Calculated properties

formula; case; theory; remark; result
a free-standing (111) film of 5 cation layers cut from polar orthorhombic (Pca21) ZrO2; polar axis c, with 1 HCl taken up on each face per 46 Å² cell; r2SCAN+rVV10; "the same calculation in HSE06 missed its lab check; it may have no barrier to the lower form; sensitive to the arrangement of H; only metastable; the k-mesh can miss a band edge"; "IE from the bulk valence band edge (P⁺ face) 6.44 eV; ionisation energy I from bulk Ev at the surface with negative bound charge 8.95 eV"
freestanding Hf₀.₅Zr₀.₅O₂ membrane with (110) faces and 8 cation layers, derived from the monoclinic P21/c polymorph; Hf and Zr occupying alternate planes, 1×2 surface unit cell, adsorbate-free; r2SCAN+rVV10; "not checked against measurements; the k-mesh can miss a band edge"; "ionization energy of the surface with the higher vacuum level 5.97 eV; IP (surface with the lower vacuum level) 5.93 eV; electron affinity referenced to the higher of the slab's two vacuum levels 1.84 eV; χ (surface with lower E_vac) 1.80 eV; calculated electronic band gap (counting any surface states) 4.1 eV"
freestanding HfO₂ membrane with (1̄11) faces and 5 cation layers, derived from the monoclinic P21/c polymorph; clean surface; r2SCAN+rVV10; "the same calculation in HSE06 missed its lab check; the k-mesh can miss a band edge"; IE from the bulk valence band edge (two-face mean) 7.28 eV